Computed values

crystal, space group, case, functional, result
La2MnZnN, "P4/mmm, No. 123", "neutral N monovacancy (V_N), 30-atom cell", r2SCAN, mean outward shift of the defect site's first shell of neighbours 0.028 Å; largest shift of a host atom 0.085 Å
HfZr3Ti2Ni2, "I4mm, No. 107", -, PET-OMat-S (machine-learned potential), transverse speed of sound in a polycrystal 2.221 km/s; elastic Debye temperature 283.3 K